Computed values

| formula | case | functional | remark | result |
|---|---|---|---|---|
| α-cristobalite SiO2(101) with a single-silanol surface concentration of 4.9 × 10¹⁴ cm⁻² | reaction O-H* + Si2Cl6 + H2O → O-Si(SiCl3)Cl2* + HCl + H2O (first ligand exchange; SiCl3 = trichlorosilyl), 1.63 nm² surface cell | r2SCAN+rVV10 | - | change in the cell's outward dipole (after the step, with any gaseous product gone, from the surface before the step) 0.07 e Å |
| β-Si3N4(0001) with 6.0 OH and 6.0 NH per nm² | etch step (*N)SiF3 + HF(g) + H2O(g) → *NH + H2O(g) + SiF4(g) (HF breaking the last Si-N back bond, with H2O as the proton's relay; once the site has reacted with 2 HF), 1.50 nm² cell | r2SCAN+rVV10 | the reference surface relaxed to a lower form; the surface is metastable, as it has a lower form | change in the cell's outward dipole (after the step, with any gaseous product gone, from the surface before the step) 0.26 e Å |
| (110) face of In0.5Ga0.5As with no preadsorbed species | etch step CH2F2(g) → CH2F (on 1 As) + F (on 1 Ga) (CH2F2 breaking its C-F bond), 1.46 nm² supercell | r2SCAN+rVV10 | the alloy is an ordered stand-in | change in the cell's outward dipole (at the transition state, from the surface before the step) -0.04 e Å; change in the cell's outward dipole (with the products adsorbed, from the surface before the step) -0.30 e Å |
| H-terminated Si(100)-(2×1) with one H per dimer atom | reaction Si-H* + Al(acac)3 → Si-Al(acac)2* + Hacac (ligand exchange on a hydrogen-ended surface), 1.18 nm² surface cell | r2SCAN+rVV10 | crowded by its periodic images | change in the cell's outward dipole (at the transition state, from the surface before the step) 1.06 e Å; Hirshfeld charge of the reacting Si atom (at the transition state) -0.08 e; Hirshfeld charge of the reacting H atom (at the transition state) 0.09 e; Hirshfeld charge of the reacting Al atom (at the transition state) 0.46 e |
| H-covered Ge(111) with one adatom bound to each topmost Ge | etch step (*Ge)SiHCl2 → *GeH + SiCl2(g) (SiCl2 leaving), 1.25 nm² supercell | r2SCAN+rVV10 | - | change in the cell's outward dipole (at the transition state, from the surface before the step) -0.26 e Å; Hirshfeld charge of the reacting Ge atom (at the transition state) 0.08 e; Hirshfeld charge of the reacting Si atom (at the transition state) 0.15 e; Hirshfeld charge of the reacting H atom (at the transition state) -0.07 e; change in the cell's outward dipole (after the step, with any gaseous product gone, from the surface before the step) 0.15 e Å |
| amorphous Si2N2O with 1.7 NH2, 3.4 OH and 3.4 NH per nm² | etch step (*N)(*O)2SiF + HF(g) → (*N)(*O)SiF2 + *OH (HF breaking the Si-O back bond, with a neighbouring group of the surface as the proton's relay), at the Si that starts bonded to F at 1.59, O at 1.62, O at 1.62 and N at 1.70 Å, whose 1.62 Å bond breaks, 1.18 nm² cell | r2SCAN+rVV10 | its edge-sharing tetrahedra may be unusually reactive; one patch of a glass that a learned potential made; one site of one small amorphous model; the surface is metastable, as it has a lower form | change in the cell's outward dipole (with the products adsorbed, from the surface before the step) 0.07 e Å |
| InGaZnO4 (amorphous, OH coverage 6.9 nm⁻²) | reaction OH* + HCOOH → O2CH* + H2O (surface group's replacement), 1.16 nm² surface cell | r2SCAN+rVV10 | one patch of a glass that a learned potential made | change in the cell's outward dipole (after the step, with any gaseous product gone, from the surface before the step) 0.08 e Å |
| AlN(10-10), with one NH2 on each top Al and one H on each top N | etch step *Al + *NH2 + HCl(g) + H2O(g) → *Al-Cl + H2O(g) + NH3(g) (HCl turning NH2 into NH3, with H2O as the proton's relay), 0.93 nm² cell | r2SCAN+rVV10 | the saddle covers only a later part of the step | change in the cell's outward dipole (at the transition state, from the surface before the step) -0.23 e Å |